Computed values

compound; space group; case; method; result
TiSnS2Se2; Cm; -3.6% uniaxial strain along [100], other dimensions held; PBE; "average nearest-neighbor distance 2.478 angstrom; minimum first-shell distance around S 2.325 angstrom; longest S–neighbour distance in the first coordination sphere 2.677 angstrom"
Hf3SiO8; Immm; -2.25% biaxial strain parallel to (100), zero out-of-plane strain; r2SCAN; "average nearest-neighbor distance 1.878 angstrom; minimum first-shell distance around Si 1.787 angstrom; longest Si–neighbour distance in the first coordination sphere 1.857 angstrom"